## glassy InGaZnO4, O atom (bonded to 1 Ga and 2 Zn at 1.86 to 2.00 Å), quenched sample no. 1, free of defects
HSE06 on r2SCAN geometries results
remark: such values missed their lab check; a learned potential made the glass
¹⁷O quadrupolar coupling constant C_Q: 4.20 MHz

## amorphous 3:1:2 indium-gallium-zinc oxide, O atom (bonded to 1 In, 1 Ga and 2 Zn; 3.18 Å from the defect) at interstitial H (charge -1; as H on metal; nearest metals In at 1.8 Å, Ga at 2.2 Å, Zn at 2.3 Å, In at 3.1 Å and In at 3.3 Å)
DFT-r2SCAN results
remark: such values missed their lab check; a learned potential made the glass; usually not the lowest form at this charge
¹⁷O quadrupolar coupling constant C_Q: 2.52 MHz
EFG asymmetry parameter η: 0.88

## amorphous 1:1:2 indium-gallium-zinc oxide, O atom (bonded to 1 In, 1 Ga and 2 Zn at 1.84 to 2.32 Å), quenched sample no. 6, free of defects
LAK on r2SCAN geometries results
remark: such values missed their lab check; a learned potential made the glass
¹⁷O quadrupolar coupling constant C_Q: 1.83 MHz

## amorphous 2:1:2 indium-gallium-zinc oxide, O atom (bonded to 1 Ga and 3 Zn; 3.67 Å from the defect) at interstitial H (charge +1; as a hydroxyl; nearest metals Zn at 2.5 Å, Zn at 2.5 Å, Zn at 2.5 Å, In at 2.6 Å and In at 2.7 Å)
LAK on r2SCAN geometries results
remark: such values missed their lab check; a learned potential made the glass; the structure isn't a minimum in HSE06
¹⁷O quadrupolar coupling constant C_Q: 2.70 MHz

## amorphous 1:2:1 indium-gallium-zinc oxide, O atom (bonded to 1 In and 2 Zn; 3.36 Å from the defect) at interstitial H (charge +1; as a hydroxyl; nearest metals Zn at 2.5 Å, Zn at 2.5 Å, Zn at 2.5 Å, Ga at 3.2 Å and Ga at 3.2 Å)
DFT-r2SCAN results
remark: such values missed their lab check; a learned potential made the glass
¹⁷O quadrupolar coupling constant C_Q: 4.33 MHz
EFG asymmetry parameter η: 0.12

## amorphous In-Ga-Zn oxide (In:Ga:Zn = 1:3:2), O atom (of a hydroxyl; neighbours Zn at 2.02 Å (which has 4 O), Ga at 2.14 Å (6 O), In at 2.28 Å (5 O); H at 0.972 Å; 0.97 Å from the defect) at interstitial H (charge +1; as a hydroxyl; nearest metals Zn at 2.4 Å, Zn at 2.5 Å, Ga at 2.6 Å, Zn at 2.7 Å and In at 2.7 Å)
HSE06 on r2SCAN geometries results
remark: such values missed their lab check; a learned potential made the glass
¹⁷O quadrupolar coupling constant C_Q: -6.31 MHz
EFG asymmetry parameter η: 0.42

## amorphous ternary oxide containing gallium and zinc in a mole ratio of 1 to 2, O atom (bonded to 2 Ga and 1 Zn; 3.80 Å from the defect) at an O vacancy (charge +2; the missing O was bonded to 1 Ga and 2 Zn; nearest metals Zn at 2.5 Å, Zn at 2.5 Å, Ga at 2.9 Å, Ga at 3.1 Å and Ga at 3.4 Å)
HSE06 on r2SCAN geometries results
remark: such values missed their lab check; a learned potential made the glass; includes a lasting rearrangement of the glass
¹⁷O quadrupolar coupling constant C_Q: 5.88 MHz

## amorphous 10:1:1 indium-gallium-zinc oxide, O atom (bonded to 3 In and 1 Zn; 2.70 Å from the defect) at an O vacancy holding two H (charge 0; as two H on metals; the missing O was bonded to 3 In and 1 Zn; nearest metals In at 2.1 Å, In at 2.2 Å, Zn at 2.3 Å, In at 3.1 Å and In at 3.2 Å)
HSE06 on r2SCAN geometries results
remark: such values missed their lab check; a learned potential made the glass
¹⁷O quadrupolar coupling constant C_Q: 1.94 MHz

## amorphous In-Ga-Zn oxide (In:Ga:Zn = 1:1:4), O atom (bonded to 1 In and 4 Zn; to 1 In and 3 Zn without the defect; 3.88 Å from the defect) at interstitial H (charge -1; as a hydroxyl; nearest metals Zn at 2.2 Å, Zn at 2.3 Å, In at 2.5 Å, Zn at 2.7 Å and Zn at 2.9 Å)
LAK on r2SCAN geometries results
remark: such values missed their lab check; a learned potential made the glass; metals trap two of the electrons, and in HSE06 such forms are almost never as stable as charge +1; includes a lasting rearrangement of the glass
¹⁷O quadrupolar coupling constant C_Q: 2.18 MHz

## amorphous In-Ga-Zn oxide (In:Ga:Zn = 5:1:3), O atom (bonded to 2 In and 2 Zn; 2.83 Å from the defect) at an O vacancy holding two H (charge +2; as one H on metal and a hydroxyl; the missing O was bonded to 3 In and 1 Zn; nearest metals In at 2.0 Å, In at 2.5 Å, In at 2.6 Å, Zn at 2.6 Å and In at 3.6 Å)
LAK on r2SCAN geometries results
remark: such values missed their lab check; a learned potential made the glass
¹⁷O quadrupolar coupling constant C_Q: 2.33 MHz

## amorphous 2:1:1 indium-gallium-zinc oxide, O atom (bonded to 2 In, 1 Ga and 1 Zn; 2.96 Å from the defect) at an O vacancy (charge 0; the missing O was bonded to 3 In and 1 Zn; nearest metals In at 1.8 Å, In at 2.0 Å, Zn at 2.1 Å, In at 2.6 Å and Ga at 3.3 Å)
HSE06 on r2SCAN geometries results
remark: such values missed their lab check; a learned potential made the glass
¹⁷O quadrupolar coupling constant C_Q: -5.92 MHz

## amorphous In-Zn oxide (In:Zn = 5:1), O atom (bonded to 3 In and 1 Zn at 2.07 to 2.19 Å), defect-free, quenched sample 2
r2SCAN with semicore states results
remark: such values missed their lab check; a learned potential made the glass
¹⁷O quadrupolar coupling constant C_Q: -3.60 MHz

## glassy In2O3, O atom (bonded to 3 In; 3.57 Å from the defect) at interstitial H (charge +1; as a hydroxyl; nearest metals In at 2.7 Å, In at 2.8 Å, In at 3.1 Å, In at 3.2 Å and In at 3.2 Å)
DFT-r2SCAN results
remark: such values missed their lab check; a learned potential made the glass; includes a lasting rearrangement of the glass
¹⁷O quadrupolar coupling constant C_Q: 4.61 MHz
EFG asymmetry parameter η: 0.12

## amorphous 4:1:1 indium-gallium-zinc oxide, O atom (bonded to 3 In at 2.14 to 2.19 Å), quenched sample no. 4, free of defects
LAK on r2SCAN geometries results
remark: such values missed their lab check; a learned potential made the glass
¹⁷O quadrupolar coupling constant C_Q: -1.63 MHz

## amorphous 1:4:1 indium-gallium-zinc oxide, O atom (of a hydroxyl; neighbours Ga at 1.92 Å (which has 5 O), Ga at 2.02 Å (4 O); H at 0.969 Å; 0.97 Å from the defect) at interstitial H (charge -1; as a hydroxyl; nearest metals Ga at 2.4 Å, Ga at 2.5 Å, Ga at 2.9 Å, In at 3.1 Å and Ga at 3.3 Å)
LAK on r2SCAN geometries results
remark: such values missed their lab check; a learned potential made the glass; metals trap two of the electrons, and in HSE06 such forms are almost never as stable as charge +1
¹⁷O quadrupolar coupling constant C_Q: -7.13 MHz
EFG asymmetry parameter η: 0.71

## amorphous 2:1:3 indium-gallium-zinc oxide, O atom (bonded to 2 In and 1 Ga; 2.61 Å from the defect) at interstitial H (charge -1; as H on metal; nearest metals Ga at 1.6 Å, Ga at 2.0 Å, Zn at 2.6 Å, Zn at 3.1 Å and In at 3.3 Å)
DFT-r2SCAN results
remark: such values missed their lab check; a learned potential made the glass; usually not the lowest form at this charge
¹⁷O quadrupolar coupling constant C_Q: 4.75 MHz
EFG asymmetry parameter η: 0.47